crystal, case, method, remark, result
AlCl3 on Al/Ni-terminated NiAl(110) with 12.8 preadsorbed Al atoms/nm², periodic surface cell of 0.94 square nanometres, RPBE//rev-vdW-DF2, the same calculation in rev-vdW-DF2 missed its lab check on clean surfaces, E_ads (negative if bound) -0.95 eV; ΔE_ads relative to the clean surface (positive = weaker adsorption) -0.17 eV
"SiH2(NEt2)2 adsorbed on bare α-quartz SiO2(0001), closed by siloxane bridges", 0.70 intact molecules per nm², rev-vdW-DF2//r²SCAN+rVV10, not checked against measurements, adsorption energy E_ads (negative = exothermic) -0.51 eV
"(di-sec-butylamino)silane adsorbed on hydroxylated α-Al2O3(0001), with 15.3 bridging OH per nm²", 0.73 intact molecules per nm², r²SCAN+rVV10, not checked against measurements, adsorption energy E_ads (negative = exothermic) -0.83 eV
CH4 adsorbed on amorphous HfO2 with 6.7 OH per nm², "coverage 0.84 per nm², intact", RPA+rSE@PBEsol//r²SCAN+rVV10, "not checked against measurements; one small patch, and a learned potential made the glass", adsorption energy E_ads (negative = exothermic) -0.27 eV
"H2 adsorbed on fluorinated rutile TiO2(110), with 5.2 terminal F and 5.2 bridging F per nm²", "coverage 0.87 per nm², intact", ωB97M-V//r²SCAN+rVV10, "not checked against measurements; depends on the slab's thickness; the surface is metastable, as it has a lower form", adsorption energy E_ads (negative = exothermic) -0.07 eV
TaCl3 adsorbed on Al-terminated Al3Ta(110), -, r²SCAN+rVV10//rev-vdW-DF2, the same calculation in rev-vdW-DF2 missed its lab check, "E_ads (negative if bound) -3.90 eV; formation energy with Ta(s), HCl(g) and H2(g) as reference states -4.03 eV"
"enol of 2,4-pentanedione on the clean rhodium (111) surface", 1.01 intact molecules per nm², rev-vdW-DF2, the same calculation in r2SCAN+rVV10 missed its lab check, adsorption energy E_ads (negative = exothermic) -1.59 eV
PH3 adsorbed on bare In0.5Ga0.5As(110), "coverage 0.69 per nm², intact", r²SCAN+rVV10, this method missed its lab check; the alloy is an ordered stand-in, adsorption energy E_ads (negative = exothermic) -0.80 eV
iPr-dad adsorbed on Si-terminated CoSi2(111), "iPr-dad: 1,4-diisopropyl-1,4-diazabutadiene", rev-vdW-DF2, this method missed its lab check, "E_ads (negative if bound) -2.54 eV; ΔEf (vs. CH4(g), NH3(g), H2(g)) 5.75 eV"
"Zr(NMe2)4 adsorbed on bare Si0.5Ge0.5(100), with buckled dimers (p(2×2))", 0.82 intact molecules per nm², rev-vdW-DF2//r²SCAN+rVV10, the same calculation in r2SCAN+rVV10 missed its lab check; one random arrangement of the alloy, adsorption energy E_ads (negative = exothermic) -3.59 eV
"hexafluoroacetylacetone (enol) adsorbed on a free monolayer of MoS2, with one top S in 16 missing", "coverage 0.72 per nm², intact", rev-vdW-DF2//r²SCAN+rVV10, not checked against measurements, adsorption energy E_ads (negative = exothermic) -0.53 eV
HN(CH3)2/Mo(110) adsorption system, -, optB88-vdW//rev-vdW-DF2, the same calculation in rev-vdW-DF2 missed its lab check, "E_ads (negative if bound) -1.35 eV; ΔEf (vs. CH4(g), NH3(g), H2(g)) 0.53 eV"
"HfCp(NMe2)3 adsorbed on fluorinated wurtzite ZnO(10-10), with 11.9 F per nm²", 0.50 intact molecules per nm², r²SCAN+rVV10, "not checked against measurements; the surface is metastable, as it has a lower form; a bond of the surface opens", adsorption energy E_ads (negative = exothermic) -2.62 eV
WO2Br adsorbed on W(110), -, r²SCAN+rVV10//rev-vdW-DF2, the same calculation in rev-vdW-DF2 missed its lab check, "E_ads (negative if bound) -5.82 eV; formation energy taking W(s), HBr(g), H2O(g) and H2(g) as the reference states -3.87 eV"
HF on β-Si3N4(0001) with surface coverages of 6.0 OH/nm² and 6.0 NH/nm², 0.67 intact molecules per nm², HSE06-D3//r²SCAN+rVV10, "not checked against measurements; the surface is metastable, as it has a lower form", adsorption energy E_ads (negative = exothermic) -0.52 eV
"HCHO adsorbed on H-terminated Si(111), with one H on each top Si atom", 0.87 intact molecules per nm², ωB97M-V//r²SCAN+rVV10, not checked against measurements, adsorption energy E_ads (negative = exothermic) -0.16 eV
SiH2F2 adsorbed on Si-terminated NiSi2(111), -, rev-vdW-DF2, this method missed its lab check, "E_ads (negative if bound) -0.22 eV; ΔEf (vs. HF(g), SiH4(g), H2(g)) -2.69 eV"
IrF3 adsorbed on Ir(211), -, rev-vdW-DF2, "this method missed its lab check; some starts fell apart, so it may be short-lived", "E_ads (negative if bound) -4.56 eV; formation energy with Ir(s), HF(g) and H2(g) as reference states 0.98 eV"
AlClI2 adsorbed on Al/Ir-terminated IrAl(110), -, rev-vdW-DF2, this method missed its lab check, "E_ads (negative if bound) -3.21 eV; formation energy taking Al(s), HCl(g), HI(g) and H2(g) as the reference states -6.02 eV"
Mo(C6H6)2 on Ru(0001)-(1×1)-H with H in fcc hollow sites, 0.99 intact molecules per nm², vdW-DF2, not checked against measurements, adsorption energy E_ads (negative = exothermic) -0.99 eV
"HCl adsorbed on the silicon-terminated (021) face of the C49 polymorph of TiSi2 (a axis shortest, b axis longest)", -, optB88-vdW//rev-vdW-DF2, the same calculation in rev-vdW-DF2 missed its lab check, E_ads (negative if bound) -0.28 eV
"HN(CH3)2/TiSi(210) (Si termination, lattice parameters b < c < a)", -, r²SCAN+rVV10//rev-vdW-DF2, the same calculation in rev-vdW-DF2 missed its lab check, "E_ads (negative if bound) -1.50 eV; ΔEf (vs. CH4(g), NH3(g), H2(g)) 0.61 eV"
adsorbed I atom on the Si-terminated HfSi(210) surface (b < c < a), -, rev-vdW-DF2, this method missed its lab check, "E_ads (negative if bound) -2.94 eV; E_f (vs. HI(g), H2(g)) -1.81 eV"
SiMe3(NMe2) adsorbed on a free monolayer of WSe2, 0.66 intact molecules per nm², RPBE-D3//r²SCAN+rVV10, not checked against measurements, adsorption energy E_ads (negative = exothermic) -0.65 eV